Calculations on NiCu (Amm2, orthorhombic) (lattice parameters set to RhCu values) with r²SCAN+rVV10 yield an electronic density of states near the Fermi level (within about 0.2 eV) of 1.032 states/eV per atom, a spin polarization near E_F of -63.25 % and a highest spin magnetic moment among all atomic sites of 0.647 μB. Calculations on Y2Mn2CSi2 (C2/m, monoclinic) (under an applied pressure of 1.5 GPa) with r²SCAN yield a mean atomic volume of 15.8 Å3/atom. Calculations on Ba2LaZrO6 (C2/m, monoclinic) with HSE yield an electronic density of states near the Fermi level (within about 0.2 eV) of 0.849 states/eV per atom, a Voigt–Reuss–Hill shear modulus of 45.59 GPa, a Young's modulus E in the Hill approximation of 119.1 GPa, a ν_VRH of 0.306, a speed of sound (longitudinal, polycrystalline) of 5.239 km s⁻¹ and a polycrystalline shear wave velocity of 2.768 km s⁻¹. Calculations on SnGe (F-43m, cubic) (under an applied pressure of 1 GPa) with r²SCAN yield a mean atomic volume of 28.3 Å3/atom. With r²SCAN, we obtain for Ta4Cr3 (P6/mmm, hexagonal) a minimum optical phonon frequency ω_min at the Γ point (imaginary modes negative) of 111.4 1/cm. With r²SCAN0, we obtain for BaSr2Ca2O5 (C2/m, monoclinic) (remark: doubtful: it includes the strain energy of another functional's geometry) an excess enthalpy over a mechanical mixture of C2/m BaSr4O5 and C2/m BaCa4O5 of 14.25 meV atom⁻¹. With r²SCAN, we obtain for Mg2Hg2S3Se (R3m, rhombohedral) ((11-20) biaxial strain, ε = -3%) (remark: without LO-TO splitting) an ω_max(Γ) of 373 1/cm. Calculations on GePTe3 (R-3, rhombohedral) (under biaxial strain of +3% in the (0001) plane, other dimensions fixed) with DFT-LDA yield an energy difference ΔE with respect to the unstrained lattice of 15.87 meV atom⁻¹ and a mean in-plane normal stress in the tension-positive convention of 2.859 GPa. With rVV10, we obtain for Sn3Se4Te2 (P-3m1, trigonal) (lattice parameters set to Pt3Se4Te2 values) (remark: without LO-TO splitting) an ω_max(Γ) of 210 1/cm. With r²SCAN, we obtain for Mg2Pd3Sb (P-3m1, trigonal) ((0001) biaxial strain, ε = +1.2%) an electronic density of states near the Fermi level (within about 0.2 eV) of 0.330 states/eV per atom and a mean in-plane normal stress in the tension-positive convention of 2.486 GPa. With DFT-LDA, we obtain for Cs3Sc2AlSb3H3 (R3) a calculated bandgap energy of 1.48 eV. Calculations on MnPSe (Pmn21) with MACE-MPA-0 (machine-learned potential) (remark: doubtful: it relaxed to a cell whose proportions differ from the given one's by over 8%) yield a mean atomic volume of 15.8 Å3/atom. Calculations on InZrCu4 (F-43m, cubic) with GGA-PBEsol yield a calculated bandgap energy of 0.00 eV. Calculations on RuAl2 (Fddd, orthorhombic) (+1.5% [010] uniaxial strain, lateral dimensions fixed) with LAK yield an energy difference ΔE with respect to the unstrained lattice of 3.103 meV atom⁻¹ and a uniaxial stress (tension positive) of 4.704 GPa. With HSE, we obtain for Pb3Sn2CdTe6 (C2/m, monoclinic) a calculated minimum direct band gap of 0.933 eV. Calculations on TiVGe4 (F222) with PET-OMAD-S (machine-learned potential) yield an incompressibility of 127 GPa. Calculations on In2Al3N4Sb (Cm, monoclinic) with r²SCAN yield an E_f of -0.57 eV per atom. With r²SCAN, we obtain for CdNi2Si2 (I4/mmm) a calculated density of 6.608 g cm⁻³, an average distance from each atom to its closest neighbor of 2.430 angstrom, a lattice constant a of 3.937 angstrom, a lattice parameter c of 9.274 angstrom and a mean bond length between the Cd site and its 16 nearest neighbours of 3.029 angstrom. With r²SCAN, we obtain for ScIrGa2 (Cmcm, orthorhombic) (under an applied pressure of 6 GPa) a mean atomic volume of 16.0 Å3/atom. Calculations on Y4Co2Pt2BC (I4/mmm, tetragonal) with HSE yield a mean atomic volume of 17.9 Å3/atom. With DFT-LDA, we obtain for CdCN2 (R-3m) a static relative permittivity of 11.4. With HISS, we obtain for Ba3LaO4 (C2/m, monoclinic) an incompressibility of 89 GPa. Calculations on ZrAg5O3 (P31m, trigonal) with r²SCAN yield a lattice constant a of 5.406 angstrom, a lattice parameter c of 5.455 angstrom, a calculated density of 8.161 g cm⁻³ and an average distance from each atom to its closest neighbor of 2.240 angstrom. Calculations on MgZn2CdTeSSe2 (Pm) with PET-MAD-S 1.6+D3(BJ) (machine-learned potential) yield an incompressibility of 55 GPa.